DFT results

* Rh$_{2}$InSn [I4/mmm, no. 139]: MACE-MPA-0 (machine-learned potential) (remark: doubtful: it relaxed to a cell whose proportions differ from the given one's by over 8%; without LO-TO splitting) top zone-centre optical mode 148 1/cm
* ordered KSbSe$_{0.5}$Te$_{1.5}$ [P1, no. 1], V$_{\mathrm{Sb}}$[0] (site 1 of 2), 32 atoms per supercell: DFT-PBEsol average outward displacement of the defect's nearest neighbors 0.059 Å, largest host-atom relaxation distance 1.655 Å